First-principles data

TcPdAl2 [P4/mmm], (221) surface
functional: r2SCAN
work function: 4.29 eV

MnP-type PdSi [Pnma], (011) surface
functional: r2SCAN
work function: 4.81 eV

(101̄0)-oriented La₂Al₇ surface [No. 164]
functional: r2SCAN
work function: 3.26 eV

Cu [Fm-3m], (111) surface
functional: r2SCAN
work function: 4.87 eV
measured: work function = 4.94 eV (fcc, single crystal, (111) face, photoemission)

ThW2Si2C [P4/mmm], (102) surface
functional: r2SCAN+rVV10
work function: 4.22 eV

(100)-oriented NiGeSb surface [No. 61], no spin
functional: r2SCAN+rVV10
work function: 4.60 eV

(100)-oriented monoclinic barium bismuth oxide surface [No. 12]
functional: r2SCAN
work function: 3.04 eV

La2C2Se [C2/c], (31-1) surface
functional: r2SCAN
work function: 2.61 eV

(110)-oriented Fe₂Co₃Si surface [No. 65]
functional: r2SCAN
work function: 4.66 eV

(101̄4)-oriented Sc₄TeS₂ surface [No. 166]
functional: r2SCAN
work function: 2.93 eV

MnPtBe2 [Fm-3m], (110) surface
functional: r2SCAN
work function: 4.97 eV

(001)-oriented Ta₃Pd₂ surface [No. 139]
functional: r2SCAN
work function: 4.43 eV

(110)-oriented FeNiPt₂ surface [No. 123]
functional: r2SCAN
work function: 4.67 eV

(001)-oriented Y₂Sc₃Rh₂ surface [No. 12]
functional: r2SCAN
work function: 2.99 eV

(131)-oriented Zr₅O₂N₄ surface [No. 12]
functional: r2SCAN
work function: 2.25 eV

(001)-oriented VAgAl surface [No. 129]
functional: r2SCAN
work function: 4.53 eV

(301)-oriented Fe₅Al₄ surface [No. 139]
functional: r2SCAN
work function: 4.62 eV

(110)-oriented CaRh₃ surface [No. 12]
functional: r2SCAN
work function: 3.05 eV

(102)-oriented BaMnCuAs₂ surface [No. 129]
functional: r2SCAN
work function: 3.93 eV

(100)-oriented ZrTa₃C₄ surface [No. 139]
functional: r2SCAN
work function: 3.32 eV

(105)-oriented Sc₃As₂Se surface [No. 71]
functional: r2SCAN+rVV10
work function: 3.48 eV

(101̄)-oriented Fe₈Ni surface [No. 12]
functional: r2SCAN
work function: 3.88 eV

Cr3CN [Cmcm], (131) surface
functional: r2SCAN
work function: 4.26 eV

(101̄4)-oriented ZrTiC₂ surface [No. 166]
functional: PBEsol
work function: 4.35 eV

(213̄1)-oriented Y₃Pd₂ surface [No. 148]
functional: r2SCAN
work function: 3.34 eV

Zr5Sb3S [P63/mcm], (11-22) surface
functional: PBEsol
work function: 3.82 eV

(213̄2)-oriented LaNi₃Cu₂ surface [No. 191], no spin
functional: r2SCAN
work function: 3.74 eV

Y2FeCo2 [Immm], (001) surface
functional: r2SCAN
work function: 2.51 eV

(001)-oriented Rh₃BSb surface [No. 2]
functional: r2SCAN
work function: 4.26 eV

(201̄)-oriented Pd₁₆B₃ surface [No. 15]
functional: RPBE
work function: 4.47 eV

(100)-oriented La₂Rh₃Al₅ surface [No. 72]
functional: r2SCAN
work function: 2.38 eV

(210)-oriented MgNi₂ surface [No. 227]
functional: r2SCAN+rVV10
work function: 4.16 eV